monoclinic hafnium oxide, complex formed by substitutional tantalum on the hafnium site and substitutional indium on the hafnium site, charge +1, spin 1/2, about C1 symmetry, nucleus: Ta with 7 O at 1.93 to 2.25 Å, part of the defect, 3.71 Å from the atom with the most spin by r2SCAN on HSE06 geometries → Voronoi atomic spin population ρ -0.003 electrons